Fe2MoMn in Immm by DFT (r2SCAN) (remark: doubtful) -> net magnetic moment μ 1.46 μ_B/atom
Ag12Ga3Sn in P4/mmm, neutral silver vacancy (site 2 of 5), 32-site supercell, all Δμ = 0 relative to the elemental phases by hybrid DFT (HSE06) (remark: doubtful: it includes the strain energy of another functional's geometry) -> energy of formation 0.58 eV
Ni3Cu4 in R3m, silver at the copper position (site 1 of 4), 25% Ag doping by DFT-PBEsol -> average DOS within approximately ±0.4 eV of the Fermi level 0.949 states/eV per atom, spin polarization ratio near the Fermi energy -26.37 %, total spin moment per cell 0.769 μ_B, highest spin magnetic moment among all atomic sites 0.492 μ_B
AgOF, slab model of the (010) surface, approximately 10 Å thick, indexed in the unit cell of the ordered structure by hybrid DFT (HSE06) (remark: doubtful: this k-mesh is coarse for a metal) -> ionization potential (IP) 6.35 eV
BaSrSi in F-43m, (110) surface plane, 13.6 Å slab by r2SCAN+SOC -> EA 2.45 eV
Y3RhPd2Ga3 in P-62m by DFT-PBEsol -> incompressibility 108 GPa
Ta4Mo3Ir in Pmmm by TPSS -> average DOS within approximately ±0.4 eV of the Fermi level 0.553 states/eV per atom
WCoNi2 in I4/mmm, (100) surface plane, 5.2 Å slab by HSE03 -> theoretical electronic band gap 0.00 eV
IrPt4Ni5 in P4/mmm by DFT-PBEsol -> volume per atom 12.7 Å3/atom
NbTi3O8 in Cm, P substituting for O (site 3 of 8), 1 in 24 by HSE12s -> average DOS within approximately ±0.4 eV of the Fermi level 0.249 states/eV per atom
Sc4As2PSe in P4/mmm by hybrid DFT (HSE06) -> incompressibility 97 GPa
CsCo2S2 in I4/mmm, (101) surface, 3.6 Å film by DFT-PBEsol -> net magnetic moment μ 0.18 μ_B/atom
Ca2PN3 in Cmce, (001) surface plane, 5.6 Å slab by DFT (LDA) -> EA 2.25 eV
NbSeI3 in C2/c, sulfur at the selenium position, substitution level 1/8 by PBEsol+DMFT -> maximum PM-phase persistent d-shell moment 0.066 μ_B, max. d-shell μ_inst 1.643 μ_B
LiAuP2 in Cc, neutral gold vacancy, 32-site supercell, all Δμ = 0 relative to the elemental phases by DFT (r2SCAN) (remark: doubtful: it includes the strain energy of another functional's geometry) -> energy of formation 1.51 eV
Ti4BN2 in Cmcm, As substituting for N, 1 in 12 by DFT (r2SCAN) -> ΔE_sub 5.12 eV